First-principles data

Q: What does r²SCAN give for TaAl<sub>3</sub> (I4/mmm, No. 139) (D0₂₂ type, tensile loading along [100] superimposed on 8 GPa hydrostatic pressure held fixed, remaining stresses relaxed, stress and strain referred to the pressurized reference state) (remark: past the first instability in r2SCAN)?
A: The Ta-Al bond length (most elongated bond of this type) under a tensile strain of 17.5% is 3.119 Å.